First-principles data

Cu₃Te₄Ti(100) slab in P4̄3m, #215 by RPBE -> RPBE E_ads(H₂, molecular) -0.25 eV
AsRuSb(102) slab in P2₁2₁2₁, #19 by RPBE -> RPBE E_ads(H₂, molecular) -0.36 eV
In₅Rh₆Ta(010) slab in Cmmm, #65 by RPBE -> RPBE E_ads(H₂, molecular) -0.22 eV
Ge₁₆Hf₆ScTa(130) slab in C2, #5 by RPBE -> RPBE E_ads(H₂, molecular) -0.31 eV
Pt₂TiZn(112) slab in I4/mmm, #139 by RPBE -> RPBE E_ads(H₂, molecular) -0.10 eV
NiZn2 in Cmm2, (001) surface by RPBE -> RPBE E_ads(H₂, molecular) -0.11 eV